According to harmonic transition-state theory on RPBE//rev-vdW-DF2, the reaction Ru(C6H6)(chd)* → Ru(C6H6)* + chd* on Ru(0001) precovered with 1.3 chd per nm² (1.59 nm² cell, chd: 1,3-cyclohexadiene) (remark: the search may have missed a lower arrangement of the layer; only an estimate, as no saddle converged; may be too fast, as any rise to the separated fragments isn't counted) has a log10 γ (reaction probability per gas-phase collision with the surface, no blocking by the layer, 300 °C) of -41.8. According to harmonic transition-state theory on optB88-vdW//rev-vdW-DF2, Si2H6(ad) → 2 SiH3(ad) on Mo(110) (N(CH3)2 precoverage: 4.5 nm⁻²) (surface cell area 1.12 nm²) (remark: the same calculation in rev-vdW-DF2 missed its lab check on clean surfaces' barriers; only an estimate, as no saddle converged) has a log10 γ (reaction probability per gas-phase collision with the surface, no blocking by the layer, 300 °C) of -10.6.